Calculated properties

Within transition-state theory on PBEsol, a single Cu adatom at a B-type step on Cu(111) with Co in every other edge site (remark: the same calculation in r2SCAN+rVV10 missed its lab check on barriers; a lower route may have been missed; the added element's arrangement is assumed; the prefactor is assumed, and may be tenfold off) is found to have a rate per path of descending the step by exchange (25 °C) of 1.2e+09 s⁻¹, a rate per path of descending the step by exchange (100 °C) of 5.4e+09 s⁻¹, a rate per path of descending the step by exchange (250 °C) of 3e+10 s⁻¹ and a rate per path of descending the step by exchange (400 °C) of 7.6e+10 s⁻¹.
Within transition-state theory on RPBE with PBEsol's prefactor, a single Rh adatom at an A-type step on Rh(111) with 50% Cu in the edge row, at every other site (remark: the same calculation in r2SCAN+rVV10 missed its lab check on barriers; the added element's arrangement is assumed; the prefactor is assumed, and may be tenfold off) is found to have a rate per path of descending the step by exchange (25 °C) of 1.1e+06 s⁻¹, a rate per path of descending the step by exchange (100 °C) of 2.1e+07 s⁻¹, a rate per path of descending the step by exchange (250 °C) of 5.9e+08 s⁻¹ and a rate per path of descending the step by exchange (400 °C) of 3.8e+09 s⁻¹.
Within transition-state theory on r2SCAN+rVV10, a single Mo adatom at a close-packed step of Mo(110) (remark: this method missed its lab check on barriers; the slab's magnetism may be an artefact; the prefactor is assumed, and may be tenfold off) is found to have a rate per path of descending the step by exchange (25 °C) of 1.6 s⁻¹, a rate per path of descending the step by exchange (100 °C) of 430 s⁻¹, a rate per path of descending the step by exchange (250 °C) of 250000 s⁻¹ and a rate per path of descending the step by exchange (400 °C) of 8.7e+06 s⁻¹.
Within transition-state theory on RPBE with PBEsol's prefactor, a single Ru adatom at an A step (with a square microfacet), with In in every third site of its edge, of Ru(0001) (remark: the same calculation in r2SCAN+rVV10 missed its lab check on barriers; the adatom is metastable, as it's lower once it enters or rearranges the surface; the added element's arrangement is assumed; the prefactor is assumed, and may be tenfold off) is found to have a rate per path of descending the step by exchange (25 °C) of 16000 s⁻¹, a rate per path of descending the step by exchange (100 °C) of 740000 s⁻¹, a rate per path of descending the step by exchange (250 °C) of 5.9e+07 s⁻¹ and a rate per path of descending the step by exchange (400 °C) of 6.8e+08 s⁻¹.